First-principles data

Co2PtPd2Ni3 in Pmm2, +1.5% shear deformation between [001] and [100] by EAM (force field) => energy relative to the unstrained structure 0.778 meV/atom, shear stress τ 1.338 GPa